DFT results

| Crystal | Symmetry | Case | Functional | ε_zz (z normal to the (0001) plane) [%] |
|---|---|---|---|---|
| FeGeMn | P6_3/mmc | (0001) in-plane biaxial strain of -0.5% | DFT (PBEsol) | 0.244 |